Compound	Symmetry	System	Method	Remark	Result
PbSiP2	P3m1	-	r²SCAN+D3(BJ)	doubtful: it includes the strain energy of another functional's geometry	ΔH_f 0.02 eV atom⁻¹
B2 YZn	Pm-3m, no. 221	-	LAK	-	D(E) averaged from about 0.2 eV below to about 0.2 eV above E_F 0.802 states/eV per atom; avg. Fermi velocity v_F 4.428 10⁵ m/s
PtNi3Si4	Pm	-2.4% biaxial strain in the (001) plane, other dimensions held	GGA-PBEsol	-	average nearest-neighbor distance 2.276 Å; minimum first-shell distance around Ni 2.192 Å; distance from Ni to its farthest first-shell neighbor 2.791 Å
ordered Ba0.5Ca0.5TiO3	Amm2, no. 38	-	GGA-PBE	-	mean atomic volume 12.7 Å³ per atom